La₂IrRu₂Ni [C2/m, No. 12] by vdW-DF-C09 -> calculated band gap 0.00 eV
La4Ge3 [I-43d] by HSE06 hybrid DFT (remark: doubtful) -> density of states within about 0.4 eV of the Fermi level 0.305 states/eV per atom
Yb₂CdS₄ [I4₁/amd, No. 141], indium replacing cadmium, substituted fraction x = 1/4 by vdW-DF2 -> substitution energy 0.62 eV
D03 Fe₃Co [Fm3̄m, No. 225] by HSE06 hybrid DFT -> calculated band gap 0.00 eV
Hf3Zr2C5 [I4/mmm] by HISS -> density of states within about 0.2 eV of the Fermi level 0.080 states/eV per atom
ScRhAu₂ [I4̄m2, No. 119] by r²SCAN+SOC -> density of states within about 0.4 eV of the Fermi level 0.444 states/eV per atom
Hf₂ZrSiC₄ [P3m1, No. 156], neutral hafnium-on-zirconium antisite, supercell size: 32 atoms, reference: pure elements by HSE06 hybrid DFT -> formation energy -0.10 eV
BaSb₂O₆ [P3̄1m, No. 162] by DFT (PBEsol) -> shear modulus (Hill average) 41.57 GPa, Young's modulus (Hill average) 108.6 GPa, elastic constant C11 205.1 GPa, elastic constant C12 99.25 GPa, elastic constant C13 50.88 GPa, elastic constant C33 103.2 GPa
Mg₂HgZnTe₄ [P3m1, No. 156], neutral zinc vacancy, 32-atom supercell by DFT-LDA -> net spin moment of the cell 0.000 μB, largest spin moment on one atom 0.000 μB
LaNb2O6 [C2/m], (110) surface, 7.3 Å film by r2SCAN meta-GGA -> mean distance to the nearest neighbour 1.952 Å, distance between the film's outermost nuclei 6.078 Å, shortest distance between two atoms 1.811 Å
Ti₄Ir₂Co (0001) [R3̄m, No. 166], film thickness 13.8 Å by r2SCAN meta-GGA -> work function 3.04 eV
Ti₄AgAl₅ [P4/mmm, No. 123] by DFT (PBEsol) -> elastic constant C33 156.3 GPa, elastic constant C44 98.59 GPa, Poisson's ratio (Hill average) 0.281, longitudinal speed of sound in a polycrystal 6.630 km/s, transverse speed of sound in a polycrystal 3.659 km/s, elastic Debye temperature 483.6 K
TaZn₃ [P4/mmm, No. 123], aluminum replacing zinc (next to 4 Ta and 8 Zn), substituted fraction x = 1/24 by HISS -> density of states within about 0.4 eV of the Fermi level 0.206 states/eV per atom
Ba₃Ga₂Si₂ [C2/m, No. 12], germanium replacing silicon, substituted fraction x = 1/10 by HSE06 hybrid DFT -> density of states within about 0.4 eV of the Fermi level 0.313 states/eV per atom
KAgCO₃ [Pcca, No. 54] by SevenNet-0+D3(BJ) (machine-learned potential) -> shear modulus (Hill average) 15.83 GPa, Young's modulus (Hill average) 41.29 GPa, Poisson's ratio (Hill average) 0.304
SnSi6 [Cm], neutral Sn vacancy (site 1 of 2), 42-atom cell by DFT (PBEsol) -> mean outward shift of the defect site's first shell of neighbours -0.639 Å, largest shift of a host atom 0.752 Å